DFT results

a-SiO2 (4.1 OH/nm²), (dimethylamino)dimethyl(octyl)silane adsorbed, 2.90 nm² periodic slab model by transition-state theory on r²SCAN+rVV10 (remark: not checked against measurements; crowded by its periodic images; one patch of a glass that a learned potential made; the slab has a lower form) => Arrhenius activation energy of molecular desorption (250 °C) 1.28 eV, log10 of the prefactor of molecular desorption in s⁻¹ (250 °C) 20.0, log10 of the rate constant of molecular desorption in s⁻¹ (150 °C) 4.8, log10 of the rate constant of molecular desorption in s⁻¹ (250 °C) 7.7, log10 of the rate constant of molecular desorption in s⁻¹ (350 °C) 9.7, log10 of the rate constant of molecular desorption in s⁻¹ (450 °C) 11.1
free pair of neutral fluorine and tantalum atoms, energies in the center-of-mass system, collision at zero impact parameter, lowest state found by scalar-relativistic PBE0 (remark: not checked against measurements) => distance of closest approach (at 300 eV) 0.692 Å, distance of closest approach (at 1000 eV) 0.4921 Å, distance of closest approach (at 3000 eV) 0.3366 Å
H-terminated Si(111) (one H per surface Si atom), reaction Si-H* + Si2Cl6 → Si-Si(SiCl3)Cl2* + HCl (ligand exchange on a hydrogen-ended surface; SiCl3 = trichlorosilyl), computational cell spanning 1.15 nm^2 by transition-state theory on HSE06-D3(BJ)//r²SCAN+rVV10 (remark: not checked against measurements) => log10 of the rate of crossing the barrier in s⁻¹ (from the gas at 1 Torr, per free site, 100 °C) -24.8, log10 of the rate of crossing the barrier in s⁻¹ (from the gas at 1 Torr, per free site, 200 °C) -19.4, log10 of the rate of crossing the barrier in s⁻¹ (from the gas at 1 Torr, per free site, 300 °C) -15.9, log10 of the rate of crossing the barrier in s⁻¹ (from the gas at 1 Torr, per free site, 400 °C) -13.3, log10 of the rate constant of crossing the barrier in s⁻¹ (from the adsorbed state, 100 °C) -18.6, log10 of the rate constant of crossing the barrier in s⁻¹ (from the adsorbed state, 200 °C) -12.0
substitutional F at the O site in a-InGaZnO with In:Ga:Zn = 1:3:2, site mean by r2SCAN (remark: a learned potential made the glass; not checked against measurements) => reaction energy of filling the O vacancy (negative if favourable) (from ½F2, charge 0 when empty and +1 when filled, Fermi level at the conduction band minimum) -4.33 eV, reaction energy of filling the O vacancy (negative if favourable) (from ½F2, charge +2 when empty and +1 when filled, Fermi level at the conduction band minimum) -4.51 eV
SiBr3Cl(a) → SiBr3(a) + Cl(a) on the Si-terminated (110) face of Mo3Si by harmonic transition-state theory on optB88-vdW//rev-vdW-DF2 (remark: the same calculation in rev-vdW-DF2 missed its lab check on barriers; DFT didn't follow the whole path) => log10 of the forward rate constant in s⁻¹ (200 °C) 10.2, log10 of the forward rate constant in s⁻¹ (300 °C) 10.6, log10 of the forward rate constant in s⁻¹ (400 °C) 10.8, log10 of the backward rate constant in s⁻¹ (300 °C, per site at unit coverages) -1.6, log10 of the reaction probability per collision from the gas (300 °C) -0.7
the gas-phase reaction Cu(guan)2 → Cu(guan) + guan, guan: N,N'-diisopropyl-2-dimethylamidoguanidinato by a collision-limit estimate on ωB97M-V//PBE0-D3(BJ) (remark: not checked against measurements) => log10 of an upper bound on the high-pressure rate constant in s⁻¹ (200 °C) -10.0, log10 of an upper bound on the high-pressure rate constant in s⁻¹ (300 °C) -4.6, log10 of an upper bound on the high-pressure rate constant in s⁻¹ (400 °C) -0.7
gaseous WO2(OH), name: hydroxodioxotungsten by binary-encounter-Bethe (BEB) theory on Hartree-Fock orbitals with an ωB97M-V threshold (remark: not checked against measurements; Hartree-Fock's electronic state may differ from DFT's) => peak total electron-impact ionization cross section 8.13 Å², electron energy at the peak of the ionization cross section 94 eV
bond cleavage in adsorbed SiClN(C(CH3)(NCH(CH3)2))(CH(CH3)2) yielding the adsorbates iPr-amd and SiCl on silicon-terminated NiSi2(111), iPr-amd: N,N'-diisopropylacetamidinate by rev-vdW-DF2 (remark: the barrier may be too low, as DFT didn't follow the whole path) => N-Si distance in the transition state (breaking bond) 2.91 Å, magnitude of the transition state's imaginary frequency (rigid slab) 38 cm-1, net Bader charge on the adsorbate in the transition state -0.76 e, zero-point correction to the forward barrier -0.07 eV
hcp Pb (P63/mmc), (0001) top surface, current along [11-20], single crystal with fully diffuse surfaces by r²SCAN + a Boltzmann size-effect model (remark: not checked against measurements; the phonons aren't converged; the lattice has imaginary phonons at 295 K in one or more functionals) => square-wire resistivity at 295 K (5 nm wide) 45.6 μΩ cm, square-wire resistivity at 295 K (10 nm wide) 36.3 μΩ cm, square-wire resistivity at 295 K (20 nm wide) 31.7 μΩ cm
interstitial Na atom in porous organosilicate glass (SiCOH) with two methyls per three Si atoms, q = +1, midgap Fermi level, mean over the most stable site in each supercell by DD-PBE0 on r²SCAN geometries (remark: not checked against measurements; the glass is a bond-switching model) => solution energy (against a free Na atom) -3.09 eV
gas-phase dissociative ionization e⁻ + ZnCl(OEt) → ZnCl + OEt⁺ (rearranged) + 2 e⁻ by B2GP-PLYP-D3(BJ)//ωB97X-D3(BJ) (remark: not checked against measurements) => thermochemical threshold energy at 0 K 9.81 eV
gas-phase adduct of NiCl2 with H2O preceding oxidative addition to form NiH(OH)Cl2, total spin 1 by ωB97X-D3(BJ) => O-H distance (bond that the reaction breaks) 0.97 Å, O-H Mayer bond order (bond that the reaction breaks) 0.96, Ni-O distance (bond that the reaction forms) 2.04 Å, Ni-O Mayer bond order (bond that the reaction forms) 0.36, Ni-H distance (bond that the reaction forms) 2.55 Å, Ni-H Mayer bond order (bond that the reaction forms) 0.00
Cu2O(100) with 5.6 bridging OH per nm² (a model of copper's native oxide), reaction O-[C4H12NSi]* + Hf(NMe2)4 → O-Hf(NMe2)3* + [C4H12NSi]NMe2 (Hf(NMe2)4 = tetrakis(dimethylamido)hafnium) at a full inhibitor layer of bis(dimethylamino)dimethylsilane (bound by SiMe2(NMe2)2 + H* → SiC4H12N* + C2H7N; 1.4 per nm²), 1.43 nm² cell, gas at 10 Pa by transition-state theory on rev-vdW-DF2//r²SCAN+rVV10 (remark: not checked against measurements; a higher saddle may lie on the way; an unconfirmed saddle; other bonds change too; with estimated vibrations) => log10 of the net rate per site in s⁻¹, ignoring competing reactions (150 °C) -18.6, log10 of the net rate per site in s⁻¹, ignoring competing reactions (250 °C) -16.1, log10 of the net rate per site in s⁻¹, ignoring competing reactions (350 °C) -14.4
cubic molybdenum (Im-3m), Al substituting for Mo at a ⟨100⟩ edge dislocation, ⟨100⟩(011) slip system, dislocation line along ⟨011⟩, one defect every 8.9 Å along the dislocation by PBEsol => distance from Al to its nearest atom (in the bulk) 2.74 Å, Löwdin charge of Al (in the bulk) -0.60 e
Ni/Si-terminated NiSi(010) with one Ni atom 3.3 Å below the surface replaced by Zn, crystal axes b, a, c in order of increasing length by BEEF-vdW on rescaled rev-vdW-DF2 geometries (remark: the same calculation in rev-vdW-DF2 missed its lab check on pure metals) => substitution energy (Zn taken from solid Zn, Ni returned to ferromagnetic solid Ni) 2.02 eV, segregation energy (from the like site 5.0 Å deep, negative if this site is favored) -0.05 eV
N DB with two Si back bonds and one Al back bond near the Si3N4/Al0.25Ga0.75N interfaces on the polar faces, 1.2 Å into the amorphous Si3N4 from interface 1, the metal face, (0001), of Al0.25Ga0.75N against Si3N4, total charge +1, reaction: N-H + H on an anion → bare N + H2 by HSE06 (remark: one path at one site in one model; an end point may not be fully relaxed; more than one step, with one saddle converged; a lower spin state wasn't relaxed; not checked against measurements) => forward barrier 4.98 eV
the reaction AlH(CH3)F* → Al(CH3)F* + H* on Al3Ti(110) by non-spin-polarized r²SCAN+rVV10//rev-vdW-DF2 in VASP (remark: the same calculation in rev-vdW-DF2 missed its lab check; these minima needn't be the lowest) => forward barrier from the local minimum just before the transition state 0.390 eV, reverse barrier from the local minimum just after the transition state 0.122 eV
substitutional Cl impurity at a lattice site 4.0 Å beneath the (110) surface of Rh by rev-vdW-DF2 (remark: this method missed its lab check on pure metals) => substitution energy (Cl taken from gaseous HCl minus ½ H2, Rh returned to solid Rh) 3.29 eV, segregation energy (from the like site 5.2 Å deep, negative if this site is favored) -0.01 eV
a free-standing (100) film of 3 cation layers cut from polar orthorhombic (Pca21) Hf0.5Zr0.5O2, polar axis c, Hf and Zr in alternate planes, bare, faces named by its polarization as cut by r²SCAN+rVV10 (remark: this method missed its lab check; the film left that phase as it relaxed, and what it became depends on the search) => change from the bulk in the spacing between cation layers 1 and 2 (counted from the polarization's positive face) 2.4 %, change from the bulk in the spacing between cation layers 2 and 3 (counted from the polarization's positive face) 2.9 %
Ti-doped Pbcn HfO2 (9.38 cat.% Ti), 0 GPa, Hf29Ti3O64 quasirandom supercell, single configuration by r²SCAN+rVV10 => effective coordination number of Ti 5.6, mean bond length of Ti 1.966 Å, effective coordination number of Hf 5.8, mean bond length of Hf 2.078 Å, effective coordination number of O 2.9, mean bond length of O 2.065 Å
aqueous conversion of [Bi(NH2OH)(H2O)7]³⁺ (dodecahedral, singlet, ligand bound by 1 O on N, protonated at amine N) to [Bi(NH2OH)(H2O)6]³⁺ (pentagonal bipyramidal, singlet, ligand bound by 1 O on N, protonated at amine N), balanced by liquid water; ligand, in any protonation state: hydroxylamine by LC-ωPBE-D3(BJ)/SMD//B3LYP-D4 with no outer waters (remark: not checked against measurements) => standard Gibbs energy change at 25 °C 3.9 kJ/mol
orthorhombic AlY3C3 (Pmma), r2SCAN cell and atomic positions, with c > a > b by r²SCAN + Boltzmann transport with a constant mean free path (remark: not checked against measurements; without dispersion, so weakly bound layers or chains may lie too far apart) => transverse orbital magnetoresistance Δρ/ρ (averaged over three axes, with field times mean free path at 100 T nm) 0.84 %, transverse orbital magnetoresistance Δρ/ρ (averaged over three axes, with field times mean free path at 1000 T nm) 36 %, longitudinal orbital magnetoresistance Δρ/ρ (averaged over three axes, with field times mean free path at 100 T nm) 0.28 %, longitudinal orbital magnetoresistance Δρ/ρ (averaged over three axes, with field times mean free path at 1000 T nm) 6.4 %
wurtzite AlN (P63mc), Ta on Al's site, neutral, 2 unpaired electrons by r2SCAN => on-site force constant of Ta (softest direction) 12.9 eV/Å², on-site force constant of Ta (intermediate direction) 31.6 eV/Å², on-site force constant of Ta (stiffest direction) 31.6 eV/Å²
Pca2₁ ZrO2 with 6.25% Zn on cation sites, compensated by vacancies on 3.12% of O sites, fully relaxed, one Zr30Zn2O62 SQS, uniform switching through the tetragonal P4_2/nmc structure by LDA (remark: not checked against measurements) => switching barrier 7.9 meV per formula unit, energy of the reversed state relative to the start, with the dopants left in place 0.9 meV per formula unit, spontaneous polarization (half the charge switched along c) 46.2 μC/cm²